| formula | space group | case | method | remark | result |
|---|---|---|---|---|---|
| Be5Fe | F-43m, no. 216 | uniaxial strain ε = +1.5% along [001] | DFT-r2SCAN | - | density of states N(E) averaged over approximately E_F ± 0.2 eV 0.470 states/eV per atom; spin polarization around the Fermi energy -70.50 %; maximum local spin moment 1.906 μB; energy relative to the unstrained structure 1.736 meV/atom; uniaxial tensile stress (negative in compression) 4.022 GPa |
| BaAuP | P-6m2, no. 187 | uniaxial strain ε = +1.5% along [0001] | HLE17 | - | density of states N(E) averaged over approximately E_F ± 0.2 eV 0.038 states/eV per atom |
| ZrPt3Ge2Si2 | Pm, no. 6 | - | SG4 | - | density of states N(E) averaged over approximately E_F ± 0.2 eV 0.381 states/eV per atom |
| palladium monosilicide (PdSi) | C2/m, no. 12 | same cell size and shape as NiSi | DFT-r2SCAN | - | mean nearest-neighbor separation 2.289 Å; first-shell ⟨d⟩ at the Pd site 2.452 Å |
| Au3Bi | I4/mmm, no. 139 | - | DFT-HSE06 | - | calculated VBM–CBM gap 0.00 eV |
| Sr3Fe2SnO9 | P-3m1, no. 164 | - | DFT-HSE06 | - | total magnetic moment per atom 0.53 μB per atom |
| SrAu3Al2 | P6/mmm, no. 191 | - | DFT-r2SCAN | doubtful | density of states N(E) averaged over approximately E_F ± 0.2 eV 0.346 states/eV per atom |
| Ta3WO8 | I4/mmm | - | DFT-r2SCAN | - | D_calc 11.66 g/cc; mean nearest-neighbor separation 2.133 Å; cell length a 4.962 Å; c-axis lattice parameter 9.882 Å; average nearest-neighbor distance at the 8-coordinate W site 2.182 Å |
| Na3NiO2 | P42/mnm, no. 136 | ferromagnetic configuration | DFT-HSE06 | - | total magnetic moment per atom 0.17 μB per atom |
| Au3PSSe3 | Cm | - | DFT-r2SCAN | - | effective mass of electrons 0.27 m_0 |
| Pb2MnO3 | P-3m1 | on the lattice of Ba2MnO3 | DFT-r2SCAN | - | total magnetic moment per atom 0.83 μB per atom |
| cubic cesium lead fluoride | Pm-3m, no. 221 | - | DFT-r2SCAN | - | calculated minimum direct band gap 3.182 eV |
| Ti3Ir2NiGa2Al | Amm2, no. 38 | - | SevenNet-0 (machine-learned potential) | - | formation energy -0.76 eV atom⁻¹ |
| CuBeSe2 | I-42d, no. 122 | uniaxial strain ε = +1% along [110] | DFT-PBEsol | - | density of states N(E) averaged over approximately E_F ± 0.2 eV 0.663 states/eV per atom; energy relative to the unstrained structure 0.329 meV/atom; uniaxial tensile stress (negative in compression) 0.709 GPa |
| Au6CuAl2 | C2/m | +2.4% biaxial strain in the (001) plane | DFT-r2SCAN | doubtful | c-axis lattice parameter 7.557 Å; ε_⊥ (normal to the (001) plane) -2.901 % |
| La2Ru2CPb2 | C2/m, no. 12 | - | PET-OMat-S (machine-learned potential) | - | volume 23.3 Å3/atom |